Computed values

crystal, space group, theory, remark, result
La3Cu2Zn7 intermetallic, C2/m, MACE-MPA-0 (machine-learned potential), -, C44 32.93 GPa; Poisson's ratio (Hill) 0.309; longitudinal wave velocity of the polycrystalline aggregate 3.658 km/s; shear sound speed (polycrystalline) 1.922 km/s; elastic Debye temperature θD 239.0 K
vanadium tungsten silicide (V2WSi2), P4/mbm, PET-OMAD-S (machine-learned potential), -, C44 124.0 GPa; Poisson's ratio (Hill) 0.281; longitudinal wave velocity of the polycrystalline aggregate 6.397 km/s; shear sound speed (polycrystalline) 3.528 km/s; elastic Debye temperature θD 495.4 K
NiAg2Al4 intermetallic, I4mm, EAM (force field), doubtful: the cell is unstable against strain in DFT, C44 37.89 GPa; Poisson's ratio (Hill) 0.356; longitudinal wave velocity of the polycrystalline aggregate 4.975 km/s; shear sound speed (polycrystalline) 2.354 km/s; elastic Debye temperature θD 312.8 K
MgZrAg intermetallic, P4/nmm, EAM (force field), doubtful: it relaxed to a cell whose proportions differ from the given one's by over 8%, C44 49.87 GPa; Poisson's ratio (Hill) 0.376; longitudinal wave velocity of the polycrystalline aggregate 3.980 km/s; shear sound speed (polycrystalline) 1.773 km/s; elastic Debye temperature θD 215.8 K
Y2GeCl2, R-3m, rVV10, -, C44 12.07 GPa; Poisson's ratio (Hill) 0.262
In4GaAs4Sb, I-4m2, MACE-MPA-0 (machine-learned potential), -, C44 30.01 GPa; Poisson's ratio (Hill) 0.318; empirically predicted hardness HV 3.126 GPa; longitudinal wave velocity of the polycrystalline aggregate 3.824 km/s; shear sound speed (polycrystalline) 1.975 km/s; elastic Debye temperature θD 212.5 K
BaCa4Zn intermetallic, P4/mmm, PET-OMAD-S (machine-learned potential), -, C44 13.32 GPa; Poisson's ratio (Hill) 0.245; longitudinal wave velocity of the polycrystalline aggregate 3.480 km/s; shear sound speed (polycrystalline) 2.023 km/s; elastic Debye temperature θD 200.5 K
rubidium silver lithium telluride (Rb2AgLiTe2), P-4m2, PBEsol, -, C44 8.56 GPa; Poisson's ratio (Hill) 0.281; longitudinal wave velocity of the polycrystalline aggregate 2.812 km/s; shear sound speed (polycrystalline) 1.553 km/s; elastic Debye temperature θD 163.3 K
copper indium aluminum telluride (Cu2InAlTe4), I-42m, PET-OMat-S (machine-learned potential), -, C44 28.29 GPa; Poisson's ratio (Hill) 0.310; longitudinal wave velocity of the polycrystalline aggregate 3.662 km/s; shear sound speed (polycrystalline) 1.920 km/s; elastic Debye temperature θD 206.9 K
MgScZr intermetallic, P4/nmm, PET-OMat-S (machine-learned potential), -, C44 43.12 GPa; Poisson's ratio (Hill) 0.299; longitudinal wave velocity of the polycrystalline aggregate 4.783 km/s; shear sound speed (polycrystalline) 2.563 km/s; elastic Debye temperature θD 298.2 K
VPd2Au2 intermetallic, I4/mmm, PET-OMat-S (machine-learned potential), -, C44 43.91 GPa; Poisson's ratio (Hill) 0.372; longitudinal wave velocity of the polycrystalline aggregate 3.840 km/s; shear sound speed (polycrystalline) 1.732 km/s; elastic Debye temperature θD 231.0 K
Ti2Pt intermetallic, I4/mmm, PET-MAD-S 1.6 (machine-learned potential), -, C44 90.03 GPa; Poisson's ratio (Hill) 0.311; longitudinal wave velocity of the polycrystalline aggregate 4.730 km/s; shear sound speed (polycrystalline) 2.475 km/s; elastic Debye temperature θD 328.1 K
yttrium lutetium nitride (YLuN2), P-3m1, PET-OMAD-S (machine-learned potential), -, C44 131.1 GPa; Poisson's ratio (Hill) 0.221
Na3BrI2, I4/mmm, PET-OMAD-S (machine-learned potential), -, C44 7.63 GPa; Poisson's ratio (Hill) 0.251; longitudinal wave velocity of the polycrystalline aggregate 2.879 km/s; shear sound speed (polycrystalline) 1.660 km/s; elastic Debye temperature θD 175.2 K
titanium aluminum oxide (Ti6Al2O), P-3m1, SevenNet-0 (machine-learned potential), doubtful: the cell is unstable against strain in DFT, C44 35.40 GPa; Poisson's ratio (Hill) 0.365; longitudinal wave velocity of the polycrystalline aggregate 6.545 km/s; shear sound speed (polycrystalline) 3.019 km/s; elastic Debye temperature θD 409.6 K
Sc4Y4As4BiSb3, R3m, PBEsol, -, C44 62.30 GPa; highest Γ-point phonon frequency of the simulation cell 239.5 cm⁻¹; enthalpy of mixing ΔH_mix from the R3m end members ScYAsSb and ScYAsBi 1.171 meV per atom; Poisson's ratio (Hill) 0.264; longitudinal wave velocity of the polycrystalline aggregate 4.697 km/s; shear sound speed (polycrystalline) 2.661 km/s